DFT results

At the r2SCAN+rVV10 level, Si(NCO)$_4$/α-cristobalite SiO$_2$(101), single-silanol density 4.9 nm⁻² (coverage 0.61 per nm², intact) shows an adsorption-induced deformation energy of the surface of 0.28 eV, an energy cost of distorting the adsorbate from its free geometry to its adsorbed geometry of 0.03 eV, an adsorbate-surface interaction energy E$_{int}$ at the adsorbed geometry of -1.19 eV and a non-local van der Waals contribution to the adsorption energy of -0.39 eV.